Computed values

Task: estimate the DFT (PBEsol) result for CdSnAsSb (space group R3m).
Answer: compression modulus 45 GPa

Q: What does MACE-MPA-0 (machine-learned potential) give for CaZn<sub>2</sub>AlSn (space group #22)?
A: The compression modulus is 49 GPa.